DFT results

When cubic Bi7InPd4 in P-43m is calculated with r2SCAN, the theoretical VBM–CBM gap is 0.00 eV.

We ran r2SCAN+rVV10 on orthorhombic AlBaNO in Cmce and found that its theoretical VBM–CBM gap is 2.42 eV.

When hexagonal BaScSi3 in P6/mmm is calculated with r2SCAN+rVV10, the theoretical VBM–CBM gap is 0.00 eV.

When monoclinic BeO6P2 in C2/m is calculated with HSE06, the theoretical VBM–CBM gap is 8.18 eV.

When triclinic Ba3CrNb32O56 in P1 is calculated with HSE06, the theoretical VBM–CBM gap is 0.87 eV.

When orthorhombic HgSrTe2 in Pnnm is calculated with HSE06, the theoretical VBM–CBM gap is 2.45 eV.

We ran r2SCAN on orthorhombic InPd5Y in Cmmm and found that its theoretical VBM–CBM gap is 0.00 eV.

When orthorhombic CaO in Cmcm is calculated with r2SCAN, the theoretical VBM–CBM gap is 3.96 eV. Measurements on CaO (Fm-3m) find a band gap of 6.9 eV (direct, optical).

When monoclinic F2Ga6IO14Sb in C2/m is calculated with G0W0 with spin-orbit coupling, the theoretical VBM–CBM gap is 2.69 eV.

When KTl3Zn2B4O10 in P1 is calculated with HSE06, the theoretical VBM–CBM gap is 3.99 eV.

We ran r2SCAN on rock-salt ScSb in Fm-3m and found that its theoretical VBM–CBM gap is 0.00 eV.

When orthorhombic Be2Na3P3Zn in Cmcm is calculated with HSE06, the theoretical VBM–CBM gap is 2.17 eV.